Co_6 cluster on the bare (0001) surface of hexagonal La2O3, putative global minimum, unreacted with the surface; r2SCAN+rVV10 (remark: this method missed its lab check; the reference is hcp Co, though this method puts fcc lower); energy per atom relative to the bulk metal: 1.72 eV
Fe_3 cluster on the bare buckled-dimer Si(100) surface in its p(2×2) cell, putative global minimum, unreacted with the surface; rev-vdW-DF2 (remark: the same calculation in r2SCAN+rVV10 missed its lab check; may include a change of the surface itself; an atom lies within the surface; rests on an intact structure that is metastable against reacting with the surface; the flat form isn't level); energy per atom relative to the bulk metal: 0.84 eV; binding energy per atom against free atoms (positive if bound): 4.19 eV
a 3-atom Nb cluster on α-cristobalite SiO2(101) with 2.4 OSiMe3 and 2.4 OH per nm², lowest form found, unreacted with the surface; r2SCAN+rVV10 (remark: this method missed its lab check; may include a change of the surface itself; an atom lies within the surface; rests on an intact structure that is metastable against reacting with the surface); energy per atom relative to the bulk metal: 3.66 eV; binding energy per atom against free atoms (positive if bound): 3.10 eV
cobalt cluster (n = 5) on a bare RuAl(110) substrate, putative global minimum, unreacted with the surface; r2SCAN+rVV10 (remark: this method missed its lab check; the program warned about an electronic state; the slab's magnetism may be an artefact; the reference is hcp Co, though this method puts fcc lower); energy per atom relative to the bulk metal: 0.57 eV